First-principles data

We ran r²SCAN+rVV10 on Pca2_1 Hf0.5Zr0.5O2:(Al,Ga) with 6.25% Al and 6.25% Ga on the cation sublattice and 3.12% charge-compensating V_O on the O sublattice (cell and ions relaxed to zero stress, single Hf14Zr14Al2Ga2O62 SQS cell, single-domain state, 1 along the long axis, 3 along P measured from the fluorite phase) (remark: not checked against measurements; the polar phase is strongly distorted) and found that its elastic stiffness C44 is 68 GPa, its elastic stiffness C55 is 54 GPa and its elastic stiffness C66 is 79 GPa.

When polar orthorhombic (Pca21) Hf0.5Zr0.5O2 with Lu on 6.25% of the cation sites and compensating vacancies on 1.56% of the O sites ((001) film at +2% biaxial strain, one quasi-random Hf15Zr15Lu2O63 cell, single domain, axis 1 the long one and 3 along the polarization as counted from fluorite) is calculated with r²SCAN+rVV10 (remark: not checked against measurements), the elastic stiffness C44 is 82 GPa, the elastic stiffness C55 is 67 GPa and the elastic stiffness C66 is 99 GPa.